Calculated properties

Calculations on FeRu7 in Fm-3m (on the lattice of TiRu7) with SOGGA yield a mean density of states in a window of roughly ±0.2 eV centred on E<sub>F</sub> of 1.125 states/eV per atom, a spin polarisation in the vicinity of the Fermi level of -12.99 % and a max. atomic spin moment m<sub>s</sub> of 1.847 Bohr magnetons.
With SevenNet-l3i5 (machine-learned potential), we obtain for Hg4 Se2 Te3 Zn1 in I-4m2 a V/N of 32.9 Å³/atom.